Simulation summary

1. europium(II) iodide (100) (No. 62), 12.1 Å thick film: HISS ionization energy 6.36 eV
2. NiAgF2 (11-20) (No. 166), 5.8 Å thick film: HSE06 ionization energy 3.84 eV
3. MgMnF4 (110) (No. 15), 9.2 Å thick film: WC ionization energy 5.34 eV
4. Hf2N2Se (Immm), (100) surface, 3.6 Å film: PBEsol ionization energy 5.06 eV
5. MgZn2S2Se (Imm2), (010) surface, 11.8 Å film: HSEsol ionization energy 6.65 eV
6. Al2NP (010) (No. 8), 8.7 Å thick film: LDA ionization energy 5.45 eV
7. Lu2S2Te (Immm), (010) surface, 13.1 Å film: PBEsol ionization energy 5.38 eV
8. In3AlO6 (11-20) (No. 187), 5.1 Å thick film: HSE06 ionization energy 6.72 eV
9. titanium orthosilicate (010) (No. 65), 6.3 Å thick film: r2SCAN ionization energy 8.06 eV
10. TiSn2S6 (No. 162), 2D sheet, 2-layer-thick film: r²SCAN+D3(BJ) ionization energy 7.08 eV
11. GaAl4As5 (I-4m2), (100) surface, 6.0 Å film: r2SCAN ionization energy 5.57 eV
12. CdHg4SSe4 (Imm2), (010) surface, 8.6 Å film: LDA ionization energy 5.56 eV
13. CaSn2Te3 (P-3m1), (10-10) surface, 15.4 Å film: HSE06 ionization energy 5.04 eV
14. Tl2ReCl2Br4 (110) (No. 12), 11.5 Å thick film: r2SCAN (remark: not the ground state) ionization energy 6.11 eV
15. ScHfTaO6 (100) (No. 102), 9.6 Å thick film: LDA ionization energy 7.87 eV
16. ZrSnO4 (110) (No. 15), 9.2 Å thick film: HISS ionization energy 7.67 eV